formula & symmetry & theory & result \\
\hline
PdRh$_2$ & P$\bar{3}$m1, No. 164 & r2SCAN & average DOS within approximately ±0.2 eV of the Fermi level 1.572 states/eV per atom; mean carrier speed at the Fermi energy 3.680 10⁵ m/s \\
Co$_4$PbU & F$\bar{4}$3m, No. 216 & MGGAC & average DOS within approximately ±0.2 eV of the Fermi level 0.932 states/eV per atom \\